DFT results

SrPbH2O2ClBr [P3m1], 1 + 1 superlattice | PBEsol | bulk elastic modulus 41 GPa
AgFeCl3I [P1] | r2SCAN | a-axis length 5.818 angstrom | b-axis length 5.950 angstrom | length of lattice vector c 6.581 angstrom | mass per unit volume 3.502 g/cm3 | mean nearest-neighbour distance 2.326 angstrom | average distance d_avg from Fe to the 3 nearest atoms 2.206 angstrom
S2 Si1, two-dimensional structure, two monolayers stacked with a 180° twist, sulfur above deeper-lying sulfur | rVV10 | E_vac − E_VBM 6.61 eV
As2 Ta1 W1 [Pmc2_1], SL with (m, n) = (1, 1) | rSCAN | N(E) within ~0.4 eV of E_F 0.378 states/eV per atom